Simulation summary

Q: What does r²SCAN+rVV10 give for a surface Pd atom (bonded to H and 9 Pd, and to B of the adsorbate; 0.1 Å above the adsorbate-free surface's top heavy atom; one of 2 alike) beside reacted B2H6 (split into B2H5 (on Pd) and H (on Pd)) on bare Pd(111) (coverage 0.95 per nm²) (remark: other products may be lower)?
A: The bond length Pd-H is 1.72 Å, the shortest bond length Pd-Pd is 2.71 Å, the longest bond length Pd-Pd is 2.82 Å and the bond length Pd-B (to the adsorbate) is 2.22 Å.